Calculated properties

## scission of the Si-N bond of Si(NH2)3-NH2 (a Si3N4 model cluster) by HF2⁻ in aqueous solution, 4 additional explicit water molecules, 1 M etchant, associative pathway, not the lowest path found
r²SCAN-D4/SMD//B3LYP-D4 results
remark: this method missed its lab check; ωB97M-V's Si-N barriers are far below those from measured etch rates
largest free energy barrier at 25 °C measured from the reactants or any preceding minimum: 26.2 kJ/mol

## aqueous etch step in which OH⁻ breaks the Si-N bond of Si(NH2)2-NH in silicon nitride modeled as the ring cluster Si(NH2)2NH(SiH2NH)3, 3 additional explicit water molecules, 1 M etchant, associative pathway, not the lowest path found
ωB97M-V/SMD//B3LYP-D4 results
remark: this method missed its lab check; ωB97M-V's Si-N barriers are far below those from measured etch rates
largest free energy barrier at 25 °C measured from the reactants or any preceding minimum: 75.1 kJ/mol

## NH3-assisted Si-N hydrolysis step in aqueous etching of SiCN (modeled by the Si(CH2SiH3)(OH)2-NHSiH3 cluster), 3 additional explicit water molecules, 1 M etchant, associative pathway, not the lowest path found
ωB97M-V/SMD//B3LYP-D4 results
remark: this method missed its lab check; ωB97M-V's Si-N barriers are far below those from measured etch rates
largest free energy barrier at 25 °C measured from the reactants or any preceding minimum: 84.6 kJ/mol

## Al–As bond scission in Al(OH)2(H2O)-AsH2, a molecular model of AlAs, via acidic hydrolysis with H3O⁺ in water, 3 further explicit H2O molecules, [etchant] 1 M, other than the lowest path found, hydrolysis pathway
PBE0-D3(BJ)/SMD//B3LYP-D4 results
remark: this method missed its lab check; the metal has fewer neighbors than in many solids, so may react far more easily than its film; the metal may hold too few waters; ωB97M-V's barriers on metals are below measured ones
largest free energy barrier at 25 °C measured from the reactants or any preceding minimum: 43.2 kJ/mol

## the aqueous cleavage of the Si-O bond of Si(OSiH3)(OH)F-OSiH3 (a cluster model of SiO2) by H2F3⁻, 3 further explicit waters, etchant at 1 mol/L, associative path
LC-ωPBE-D3(BJ)/SMD//B3LYP-D4 results
remark: this method missed its lab check
largest free energy barrier at 25 °C measured from the reactants or any preceding minimum: 48.1 kJ/mol
log10 k (Eyring, per bond, k in s⁻¹, 25 °C, 1 M etchant): 4.4

## aqueous HO2⁻ oxidizing the Si-Si bond of the SiGe model cluster SiF3-Si(SiH3)(GeH3)2, 3 additional explicit water molecules, 1 M etchant, stepwise oxidation
ωB97M-V/SMD//B3LYP-D4 results
remark: this method missed its lab check
largest free energy barrier at 25 °C measured from the reactants or any preceding minimum: 39.4 kJ/mol
log10 k (Eyring, per bond, k in s⁻¹, 25 °C, 1 M etchant): 5.9

## H3O⁺-assisted cleavage of the Nb–O bond by HF in water for the NbO(OH)2-ONbO(OH)2 cluster model of Nb2O5, reactants plus 3 explicit H2O, preformed etchant complex conc. 1 M, incoming group attaches to the metal first
ωB97M-V/SMD//B3LYP-D4 results
remark: this method missed its lab check; the metal has fewer neighbors than in many solids, so may react far more easily than its film; the metal may hold too few waters; ωB97M-V's barriers on metals are below measured ones; forms with a further bridge, which can be much lower, were left out
largest free energy barrier at 25 °C measured from the reactants or any preceding minimum: 38.8 kJ/mol
log10(k_Eyring/s⁻¹) per bond at 25 °C with 1 mol/L pre-associated etchant: 6.0

## strained SiO2 cluster model Si(OH)2O(SiH2O)2 (ring), Si-O bond of Si(OH)2-O, aqueous cleavage by HF with H3PO4, associative route in 1 M pre-associated etchant with 3 extra explicit solvent waters
ωB97M-V/C-PCM//B3LYP-D4 results
remark: this method missed its lab check
largest free energy barrier at 25 °C measured from the reactants or any preceding minimum: 60.6 kJ/mol
log10(k_Eyring/s⁻¹) per bond at 25 °C with 1 mol/L pre-associated etchant: 2.2

## aqueous In–P oxidation reaction between H2O2 and the In(OH)2(H2O)–PH2 molecular cluster model of InP, 4 additional explicit water molecules, 1 M etchant, stepwise oxidation
LC-ωPBE-D3(BJ)/SMD//B3LYP-D4 results
remark: this method missed its lab check; B3LYP-D4 and ωB97M-V disagree, so the saddle may be misplaced; the metal has fewer neighbors than in many solids, so may react far more easily than its film; the metal may hold too few waters; ωB97M-V's barriers on metals are below measured ones
largest free energy barrier at 25 °C measured from the reactants or any preceding minimum: 135.7 kJ/mol
log10 k (Eyring, per bond, k in s⁻¹, 25 °C, 1 M etchant): -11.0

## the aqueous cleavage of the Zr-O bond of Zr(OH)3-OZr(OH)3 (a cluster model of ZrO2) by H2SO4, 3 further explicit waters, etchant at 1 mol/L, its parts already together, an alternative to the lowest path found, a path on which the metal first binds the new group
LC-ωPBE-D3(BJ)/SMD//B3LYP-D4 results
remark: this method missed its lab check; the metal has fewer neighbors than in many solids, so may react far more easily than its film; the metal may hold too few waters; ωB97M-V's barriers on metals are below measured ones; forms with a further bridge, which can be much lower, were left out
largest free energy barrier at 25 °C measured from the reactants or any preceding minimum: 48.9 kJ/mol

## wet-chemical oxidation of the Si-H bond of edge Si(OH)-H on an H-capped Si₁₀ cluster approximating a Si(100) surface, by H2O2 with added HF, in water, 3 extra explicit H2O, preassociated etchant at 1 mol/L, multistep oxidation
LC-ωPBE-D3(BJ)/SMD//B3LYP-D4 results
remark: this method missed its lab check
largest free energy barrier at 25 °C measured from the reactants or any preceding minimum: 115.4 kJ/mol
log10(k_Eyring/s⁻¹) per bond at 25 °C with 1 mol/L pre-associated etchant: -7.4

## aqueous Si-O scission with HF as the etching species (Si(OH)2F-OSi(OH)3 cluster for SiO2), 1 M etchant, no further explicit water, associative pathway, an alternative to the lowest one found
ωB97M-V/C-PCM//B3LYP-D4 results
remark: this method missed its lab check
largest free energy barrier at 25 °C measured from the reactants or any preceding minimum: 104.7 kJ/mol

## Si–Ge bond oxidation in SiH(OH)2-GeH3 (SiGe model cluster) by aqueous ClO⁻, 3 additional explicit water molecules, 1 M etchant, single-step oxidation, alternative to the lowest pathway found
ωB97M-V/C-PCM//B3LYP-D4 results
remark: this method missed its lab check; only the oxidant's O transfer was searched, and its Cl transfer may be much faster; ωB97M-V's barriers for Ge and SiGe are far above those from measured etch rates
largest free energy barrier at 25 °C measured from the reactants or any preceding minimum: 33.9 kJ/mol

## H2O2-induced Si–Ge bond oxidation with F⁻ participation in aqueous medium for a cluster mimicking SiGe (SiH2(OH)-GeH3), 3 additional explicit waters, 1 M preassociated etchant, alternative (not the lowest) path, multistep oxidation
PBE0-D3(BJ)/SMD//B3LYP-D4 results
remark: this method missed its lab check; ωB97M-V's barriers for Ge and SiGe are far above those from measured etch rates
largest free energy barrier at 25 °C measured from the reactants or any preceding minimum: 66.6 kJ/mol

## Ge-Ge bond oxidation of GeH(GeH3)2-GeH3 (germanium cluster model) by H2O2 with NH3 in aqueous solution, 3 additional explicit water molecules, 1 M preassociated etchant, single-step oxidation
PBE0-D3(BJ)/SMD//B3LYP-D4 results
remark: this method missed its lab check; ωB97M-V's barriers for Ge and SiGe are far above those from measured etch rates
largest free energy barrier at 25 °C measured from the reactants or any preceding minimum: 131.7 kJ/mol
log10(k_Eyring/s⁻¹) per bond at 25 °C with 1 mol/L pre-associated etchant: -10.3

## H3O⁺-assisted cleavage of the Si–O bond by HF in water for the Si(OH)3-OSi(OH)2F cluster model of SiO2, associative route in 1 M pre-associated etchant with 3 extra explicit solvent waters
r²SCAN-D4/SMD//B3LYP-D4 results
remark: this method missed its lab check; a lower path may exist
largest free energy barrier at 25 °C measured from the reactants or any preceding minimum: 53.8 kJ/mol
log10(k_Eyring/s⁻¹) per bond at 25 °C with 1 mol/L pre-associated etchant: 3.4

## Ge–O bond cleavage in Ge(OH)F2-OSiH3 (a cluster model of SiGe oxide) by H3PO4 in aqueous solution, 3 additional explicit water molecules, 1 M etchant, associative pathway, not the lowest path found
LC-ωPBE-D3(BJ)/SMD//B3LYP-D4 results
remark: this method missed its lab check
largest free energy barrier at 25 °C measured from the reactants or any preceding minimum: 42.4 kJ/mol

## the aqueous cleavage of the Si-H bond of Si(CH3)3-H (a cluster model of hydrogen-rich SiC or SiCO) by HF2⁻, 3 further explicit waters, etchant at 1 mol/L, direct path with no adduct
DLPNO-CCSD(T)/CBS//B3LYP-D4 plus ωB97M-V/SMD solvation results
remark: this method missed its lab check
largest free energy barrier at 25 °C measured from the reactants or any preceding minimum: 103.4 kJ/mol
log10 k (Eyring, per bond, k in s⁻¹, 25 °C, 1 M etchant): -5.3

## Si–O bond-breaking reaction of H3PO4 with the titanium silicate cluster SiF3-OTi(OH)3 in water, associative pathway, 3 additional explicit waters, etchant concentration 1 mol/L
ωB97M-V/C-PCM//B3LYP-D4 results
remark: this method missed its lab check; the vibrations don't confirm a saddle; the metal has fewer neighbors than in many solids, so may react far more easily than its film; the metal may hold too few waters; forms with a further bridge, which can be much lower, were left out
largest free energy barrier at 25 °C measured from the reactants or any preceding minimum: 54.7 kJ/mol
log10 k (Eyring, per bond, k in s⁻¹, 25 °C, 1 M etchant): 3.2

## NH3-assisted Ge-Si hydrolysis step in aqueous etching of SiGe (modeled by the GeH(OH)2-SiH3 cluster), associative pathway, 3 additional explicit waters, etchant concentration 1 mol/L
r²SCAN-D4/SMD//B3LYP-D4 results
remark: this method missed its lab check; ωB97M-V's barriers for Ge and SiGe are far above those from measured etch rates
largest free energy barrier at 25 °C measured from the reactants or any preceding minimum: 113.2 kJ/mol
log10 k (Eyring, per bond, k in s⁻¹, 25 °C, 1 M etchant): -7.0

## aqueous OH⁻ etching of the Si-O bond of Si(CH3)2-O in the ring cluster Si(CH3)2O(SiH2O) (model of a low-k organosilicate dielectric), 3 extra explicit H2O, [etchant] = 1 M, direct route, no adduct
PBE0-D3(BJ)/SMD//B3LYP-D4 results
remark: this method missed its lab check
largest free energy barrier at 25 °C measured from the reactants or any preceding minimum: 40.1 kJ/mol
log10 k (Eyring, per bond, k in s⁻¹, 25 °C, 1 M etchant): 5.8

## aqueous-phase cleavage of the Si-O bond joining Si(CH3)2(OH) and OSi(OH)3 in a cluster model of a low-k organosilicate by HO2⁻ whose O-O bond is not broken, associative pathway, 3 additional explicit waters, etchant concentration 1 mol/L
ωB97M-V/C-PCM//B3LYP-D4 results
remark: this method missed its lab check
largest free energy barrier at 25 °C measured from the reactants or any preceding minimum: 67.8 kJ/mol
log10 k (Eyring, per bond, k in s⁻¹, 25 °C, 1 M etchant): 0.9

## the aqueous cleavage of the Si-N bond of Si(OH)3-NH2 (a cluster model of silicon nitride) by HF, 2 further explicit waters, etchant at 1 mol/L, associative path
ωB97M-V/SMD//B3LYP-D4 results
remark: this method missed its lab check; ωB97M-V's Si-N barriers are far below those from measured etch rates
largest free energy barrier at 25 °C measured from the reactants or any preceding minimum: 21.9 kJ/mol
log10 k (Eyring, per bond, k in s⁻¹, 25 °C, 1 M etchant): 9.0

## Si–Si bond-breaking reaction between OH⁻ and SiF3-Si(SiH3)(GeH3)2, a cluster model for SiGe, in water, associative pathway, 3 additional explicit waters, etchant concentration 1 mol/L
r²SCAN-D4/SMD//B3LYP-D4 results
remark: this method missed its lab check
largest free energy barrier at 25 °C measured from the reactants or any preceding minimum: 40.6 kJ/mol
log10 k (Eyring, per bond, k in s⁻¹, 25 °C, 1 M etchant): 5.7